{"formula": "SiH3CH2CHCH2 adsorbed on Co/Si-terminated CoSi2(110)", "xc": "rev-vdW-DF2", "ΔZPVE on adsorption [eV]": 0.04, "adsorbate net charge from Bader charge analysis [e]": -1.16, "ΔΦ (after minus before adsorption) at one adsorbate per 1.21 nm² [eV]": -0.16, "highest unscaled harmonic adsorbate frequency ω_max [cm⁻¹]": 2956}
{"formula": "Al(N(CH3)2)2(Me-amd) adsorbed on Al/Cu-terminated θ-CuAl2(101)", "case": "Me-amd: N,N'-dimethylacetamidinate", "xc": "rev-vdW-DF2", "ΔZPVE on adsorption [eV]": 0.12, "adsorbate net charge from Bader charge analysis [e]": -0.50, "ΔΦ (after minus before adsorption) at one adsorbate per 1.88 nm² [eV]": -1.42, "highest unscaled harmonic adsorbate frequency ω_max [cm⁻¹]": 3082}